Calculated properties

tetragonal TiCoAl5 (P4/mmm) by EAM (force field) (remark: doubtful: it relaxed to a cell whose proportions differ from the given one's by over 8%) => volume 17 Å³ per atom
rhombohedral Cd2HgO3 (R-3m) by HSE06 => formation energy -0.8 eV per atom
monoclinic SrMg3Hf2Zr2Sb8 (C2/m) by r2SCAN => mean distance from Mg to its 6 nearest neighbours 3.047 Å, mean distance from Sr to its 6 nearest neighbours 3.128 Å
orthorhombic KHgC2N2I (Cmcm), substitutional Ga impurity at the Hg site, sublattice concentration 1/6 by HSE06 (remark: doubtful: it includes the strain energy of another functional's geometry) => substitution energy 0.8 eV
In5Al (Cmmm), (100) surface, 10.1 Å film by HSEsol (remark: doubtful: it includes the strain energy of another functional's geometry) => surface energy 0.4 J/m²
(10-10)-oriented rhombohedral Sc4CoPd2Zn surface (R-3m), t_film = 4.0 Å by AM05 (remark: doubtful: it includes the strain energy of another functional's geometry) => surface energy 1.7 J/m²
(100)-oriented tetragonal Cs2TlCl5 surface (I4mm), t_film = 11.6 Å by LDA => ionization potential 7.0 eV
6R-TaSe2, substitutional Au impurity at the Ta site (site 1 of 2), sublattice concentration 1/8 by optB88-vdW => density of states within about 0.4 eV of the Fermi level 0.552 states/eV per atom
monoclinic In6GaP4As3 (Cm), substitutional Sn impurity at the As site (next to 4 In), sublattice concentration 1/9 by r²SCAN+SOC (remark: doubtful: it includes the strain energy of another functional's geometry) => substitution energy 1.8 eV
Nb5Ga3, (101) film, ca. 11 Å thick, outermost niobium exchanged for hafnium by HISS => work function 3.8 eV
(100)-oriented tetragonal BaMgO2 surface (P4/nmm), t_film = 7.8 Å by HISS => ionization potential 5.3 eV
Ca2LaFeO6 (R-3), neutral Ca-on-La antisite, 40-atom cell by r2SCAN (remark: not the ground state) => mean outward shift of the defect site's first shell of neighbours -0.036 Å, largest shift of a host atom 0.100 Å
monoclinic ScSbSe2Te (Cm), sheet, number of layers: 1 by HSE06+D3 => calculated smallest direct gap 1.520 eV
monoclinic Sc3SiTe2 (C2/m), substitutional Sn impurity at the Si site, sublattice concentration 1/6 by PBEsol => substitution energy 0.4 eV
SrNi2P2 (I4/mmm), (100) surface, 15.6 Å film by HISS (remark: doubtful: it includes the strain energy of another functional's geometry) => surface energy 1.0 J/m²
CdHg3S4 (Pmn21), Bi substituting for Cd, 1 in 4 by HSE06 (remark: doubtful: it includes the strain energy of another functional's geometry) => substitution energy 2.4 eV
(11-20)-oriented hexagonal Nb2CN surface (P63/mmc), t_film = 7.8 Å by r²SCAN+SOC => calculated band gap 0.0 eV
rhombohedral GeSbSe3 (R-3) by PET-OMat-S+D3(BJ) (machine-learned potential) => volume 26 Å³ per atom
TaWMo4Al2 (R-3m) by PET-MAD-S 1.6 (machine-learned potential) => bulk modulus 202 GPa
rhombohedral Al4Hf2ZrC6 (R3m), substitutional B impurity at the C site (site 2 of 6), sublattice concentration 1/24 by r²SCAN+SOC => density of states within about 0.4 eV of the Fermi level 0.128 states/eV per atom
Sr6RhSb2, (10-10) film, slab thickness of about 8 Å, indexed in the ordered cell, Sr atoms nearest the surface replaced with Na by HSE06 (remark: doubtful) => work function 2.4 eV
(110)-oriented tetragonal NbW5Mo4 surface (P4/mmm), t_film = 8.9 Å by r²SCAN+SOC (remark: doubtful) => density of states within about 0.2 eV of the Fermi level 0.696 states/eV per atom
WV2O6 (P42/mnm), (001) surface, 17.2 Å film by HSE06 (remark: doubtful: the cells may differ in a second way, such as a distortion that only some of them made, so their differences needn't come from the stated change) => net magnetic moment 0.3 μB per atom
trigonal Yb2CN2O2 (P-3m1) by r2SCAN => density of states within about 0.4 eV of the Fermi level 2.837 states/eV per atom